## hydroxylated β-Ga2O3(010), with 5.8 terminal OH and 5.8 bridging OH per nm², O atom (in C2H3O2; bonded to C, and to Ga of the surface; one of 2 alike) of the adsorbed product of the step OH* + AcOH → OAc* + H2O, coverage 0.73 per nm²
PBEsol ΔSCF on r²SCAN+rVV10 geometries results
remark: not checked against measurements; the product may have lower forms
O 1s core-electron binding energy shift (ΔCEBE) relative to O bound to C in an isolated AcOH molecule: -1.22 eV

## amorphous ternary oxide containing indium and gallium in a mole ratio of 1 to 5, O atom (of those within 4 Å) whose 1s level changes most at an O vacancy holding one H (charge +1)
r²SCAN ΔSCF results
remark: not checked against measurements; a learned potential made the glass; without the cell's charged background, about 0.2 eV higher per unit of positive charge; some sites aren't minima in HSE06; some sites include a lasting rearrangement of the glass
O 1s XPS binding-energy shift from the element's mean in the defect-free film (24-site average): 0.27 eV
ΔBE(O 1s) relative to the O mean in the defect-free film (min of 24 sites): -0.51 eV
O 1s core-level binding energy shift relative to the O average in the defect-free film (maximum over 24 sites): 0.86 eV
O 1s ⟨ΔE_b⟩ over the 11 sites with bonds to 3 Ga (zero at the mean O binding energy of the film without defects): 0.26 eV
O 1s XPS binding energy shift from the oxygen average of the defect-free film, mean of the 10 sites coordinated to 1 In and 2 Ga: 0.26 eV